DFT results

A15 V<sub>3</sub>Ge, strained +2.25% in shear between [001] and [110]; DFT-LDA; electronic density of states near the Fermi level (within about 0.2 eV) 1.532 states/eV per atom; strain energy E<sub>s</sub> 0.870 meV/atom; shearing stress (τ) 1.415 GPa
Pt<sub>2</sub>Ni<sub>3</sub>B<sub>2</sub> (space group No. 12), 3 GPa; DFT-LDA; electronic density of states near the Fermi level (within about 0.2 eV) 0.478 states/eV per atom